Computed values

We ran r²SCAN on amorphous Si0.6B0.25P0.15O1.95 (remark: a learned potential made the glass) and found that its static dielectric constant is 4.08.

When amorphous Si0.9Ca0.1O1.9 is calculated with r2SCAN with HSE06's shift (remark: a learned potential made the glass), the theoretical Tauc optical gap is 7.21 eV and the index of refraction (n) for 633 nm light is 1.497.

We ran r2SCAN+rVV10 on amorphous Si90Al10 oxynitride with 82% N (remark: a learned potential made the glass) and found that its mass density (ρ) is 3.032 g/cc, its Young modulus is 239 GPa, its average cation coordination is 4.06, its average bond length is 1.743 Å and its per-atom formation energy is -1.39 eV/atom.

When amorphous Fe0.78Co0.12P0.1 is calculated with r²SCAN (remark: a learned potential made the glass), the mass density (ρ) is 7.494 g/cc, the average coordination number Z is 12.6, the average bond length is 2.569 Å and the per-atom formation energy is -0.00810 eV/atom.

We ran r2SCAN with HSE06's shift on amorphous Ge25Ga15Te33Se27 (remark: a learned potential made the glass) and found that its index of refraction (n) for 1550 nm light is 3.650.

When amorphous hafnium lutetium oxynitride (Lu/(Hf+Lu) = 0.35, N/(N+O) = 0.5) is calculated with r2SCAN with HSE06's shift (remark: a learned potential made the glass), the theoretical Tauc optical gap is 3.33 eV and the index of refraction (n) for 633 nm light is 2.427.

When amorphous Zr0.64Zn0.36O1.64 is calculated with r2SCAN+rVV10 (remark: a learned potential made the glass), the mass density (ρ) is 5.618 g/cc, the Young modulus is 130 GPa, the average cation coordination is 5.78, the average bond length is 2.099 Å and the per-atom formation energy is -3.08 eV/atom.

When amorphous silicon aluminum oxynitride (Al/(Si+Al) = 0.23, N/(N+O) = 0.4) is calculated with r²SCAN (remark: a learned potential made the glass), the static dielectric constant is 6.96.